| Formula | Space group | System | Method | Remark | Result |
|---|---|---|---|---|---|
| La₂BiO₂ | No. 139 | chlorine incorporated on the oxygen sublattice, site fraction 1/10 | GGA-PBEsol | - | substitution energy 3.3 eV |
| MgGaAlO₄ | No. 12 | tin incorporated on the gallium sublattice, site fraction 1/6 | r²SCAN | - | substitution energy 3.9 eV |
| (112̄0)-oriented CsCdTlCl₆ surface | No. 149 | 10.2 Å slab | r²SCAN | - | calculated smallest direct gap 2.346 eV |
| W₂Pt₃Pd | No. 25 | neutral tungsten vacancy defect (next to 4 Pd, 6 Pt and 2 W), cell size N_atoms = 36 | HSE | - | density of states within about 0.4 eV of the Fermi level 0.422 states/eV per atom |
| AgCuIn₂Se₂Te₂ | No. 5 | neutral tellurium vacancy defect, 32-atom cell, chemical potentials of the pure elements | HSE | doubtful: it includes the strain energy of another functional's geometry | formation energy 2.2 eV |
| InSbSe4 | P2/m | - | rVV10 | - | density of states within about 0.4 eV of the Fermi level 0.578 states/eV per atom |
| CsCaInBr₆ | No. 149 | potassium incorporated on the cesium sublattice, site fraction 1/6 | PET-OMat-S (machine-learned potential) | - | substitution energy 0.3 eV |
| ordered OsSi₀.₇₅Ge₀.₂₅ | No. 146 | - | TM | - | electron effective mass 1.45 m_e |